Simulation summary

compound	space group	functional	result
tetragonal KBaUO₄	I4mm	r2SCAN+U shifted to the HSE06 gap	RI (long-wavelength limit) 1.88; optical dielectric constant 3.55; optical constant n at 589 nm 1.92; zero-frequency electronic birefringence Δn(0) 0.080; birefringence at 589 nm 0.083; ν_d 36
orthorhombic Zr₂At₃Cl₃	Amm2	r2SCAN shifted to the HSE06 gap+SOC	RI (long-wavelength limit) 3.24; optical dielectric constant 10.5; zero-frequency electronic birefringence Δn(0) 2.416; birefringence at 589 nm 1.968; lowest photon energy with direct absorption coefficient α_dir ≥ 1 μm⁻¹ 0.77 eV; computed excess of the optical onset over the energy gap 0.07 eV
monoclinic Sr₃Be₂O₅	P2₁/c	r2SCAN shifted to the HSE06 gap	RI (long-wavelength limit) 1.75; optical dielectric constant 3.05; optical constant n at 589 nm 1.77; zero-frequency electronic birefringence Δn(0) 0.006; birefringence at 589 nm 0.009; ν_d 49
C8H12ClN3O	P-1	r2SCAN+rVV10 shifted to the HSE06 gap	RI (long-wavelength limit) 1.74; optical dielectric constant 3.02; optical constant n at 589 nm 1.78; zero-frequency electronic birefringence Δn(0) 0.280; birefringence at 589 nm 0.314; ν_d 27